DFT results

* single V adatom on the Au(111) surface: r2SCAN+rVV10 nearest-neighbor Au distance at the saddle point of the minimum-barrier hop 2.55 angstrom, height h at the TS of the most favorable hop, above the top atom of the clean surface 1.87 angstrom, Bader charge in the transition state (TS) of the easiest hop 1.01 e, size of the adatom's Hirshfeld spin moment at the activated state of the easiest hop 3.13 μB